Simulation summary

1. Ti8SiC3 (R-3m), Hf substituting for Ti (3-fold site), 1 in 16: PBEsol density of states within about 0.4 eV of the Fermi level 0.681 states/eV per atom
2. Sn2Ge5C (Pm, monoclinic), neutral vacant Ge site (Va_Ge) (site 4 of 5), 32 atoms per supercell: HSE06 density of states within about 0.4 eV of the Fermi level 0.166 states/eV per atom
3. Ir2PdSi2 (P4/mbm), neutral Pd vacancy, 40-atom cell: PBEsol density of states within about 0.4 eV of the Fermi level 0.324 states/eV per atom
4. SrCoO2Br (Cmcm, orthorhombic), neutral vacant O site (Va_O), 30 atoms per supercell: vdW-DF-cx density of states within about 0.4 eV of the Fermi level 0.527 states/eV per atom, spin polarisation near the Fermi level -94.55 %, net spin moment of the cell 11.99 μB, largest spin moment on one atom 1.792 μB
5. Ir4Al2InSn3 (Pm, monoclinic): r2SCAN+rVV10 density of states within about 0.4 eV of the Fermi level 0.293 states/eV per atom, energy of mixing from Ir4In3Sn3 and Ir4Al3Sn3 in the P2/m structure -2.823 meV/atom
6. SrCa3MgIn3 (R3m): mBEEF density of states within about 0.4 eV of the Fermi level 0.515 states/eV per atom
7. Pd2In3 (P-3m1), Mn substituting for Pd, 1 in 12: HISS (remark: doubtful) density of states within about 0.4 eV of the Fermi level 0.241 states/eV per atom, spin polarisation near the Fermi level 1.47 %
8. Ru5Ni2Al7 (P4/mmm, tetragonal), substitutional Co impurity at the Ru site (Co_Ru) (next to 8 Al, 2 Ni and 4 Ru), x_Co = 20%: r2SCAN+SOC density of states within about 0.4 eV of the Fermi level 0.524 states/eV per atom, net spin moment of the cell 0.435 μB, largest spin moment on one atom 0.673 μB, largest orbital moment on one atom, in size 0.021 μB
9. La2PtSe (R-3m, rhombohedral), substitutional Cl impurity at the Se site (Cl_Se), sublattice concentration 1/7: PBEsol density of states within about 0.4 eV of the Fermi level 0.713 states/eV per atom
10. SrBiAs (Cmcm, orthorhombic), neutral As on the Bi site (As_Bi), 30 atoms per supercell: PBEsol density of states within about 0.4 eV of the Fermi level 0.376 states/eV per atom
11. Zr2Nb3Fe (R-3m, rhombohedral), substitutional Sn impurity at the Nb site (Sn_Nb), sublattice concentration 1/12: r2SCAN density of states within about 0.4 eV of the Fermi level 0.799 states/eV per atom
12. Ta4WTe10 (Cm): mBEEF density of states within about 0.4 eV of the Fermi level 0.588 states/eV per atom
13. MnFeHfSi2 (I-4m2, tetragonal), neutral vacant Fe site (Va_Fe), 25 atoms per supercell: PBEsol density of states within about 0.4 eV of the Fermi level 0.672 states/eV per atom, spin polarisation near the Fermi level -24.04 %, net spin moment of the cell 14.5 μB, largest spin moment on one atom 2.006 μB
14. RuPt2CuAl8 (P422, tetragonal), neutral Ru on the Pt site (Ru_Pt) (next to 8 Al and 2 Cu), 24 atoms per supercell: r2SCAN density of states within about 0.4 eV of the Fermi level 0.386 states/eV per atom
15. L10 VRh, substitutional Nb impurity at the Rh site (Nb_Rh), sublattice concentration 1/16: HSEsol density of states within about 0.4 eV of the Fermi level 0.546 states/eV per atom
16. ZrCuAl (Imma, orthorhombic), substitutional Hf impurity at the Zr site (Hf_Zr), x_Hf = 25%: r2SCAN density of states within about 0.4 eV of the Fermi level 0.891 states/eV per atom
17. ordered Ba0.5Sr0.25Ca0.25 (F-43m, cubic): r2SCAN+SOC density of states within about 0.4 eV of the Fermi level 1.391 states/eV per atom
18. TiTaRu6 (P4/mmm, tetragonal), neutral vacant Ta site (Va_Ta), 32 atoms per supercell: HSE12 density of states within about 0.4 eV of the Fermi level 0.807 states/eV per atom
19. SrYO (P-1, triclinic), neutral vacant O site (Va_O) (site 1 of 2), 36 atoms per supercell: r2SCAN density of states within about 0.4 eV of the Fermi level 0.726 states/eV per atom
20. Ni3GeS4 (I-42m), Al substituting for Ni (site 1 of 2), 1 in 12: BEEF-vdW density of states within about 0.4 eV of the Fermi level 0.712 states/eV per atom
21. TaW (P4/nmm, tetragonal): r2SCAN density of states within about 0.4 eV of the Fermi level 0.698 states/eV per atom
22. B2 AgCd, substitutional Li impurity at the Ag site (Li_Ag), x_Li = 12.5%: PBEsol density of states within about 0.4 eV of the Fermi level 0.246 states/eV per atom
23. MnTe2 (Cmcm, orthorhombic), neutral vacant Te site (Va_Te), 24 atoms per supercell: r2SCAN+rVV10 density of states within about 0.4 eV of the Fermi level 0.288 states/eV per atom, spin polarisation near the Fermi level 12.54 %, net spin moment of the cell 0.286 μB, largest spin moment on one atom 3.901 μB
24. BaLaAl2Ge2 (P-3m1): vdW-DF3-opt1 density of states within about 0.4 eV of the Fermi level 0.460 states/eV per atom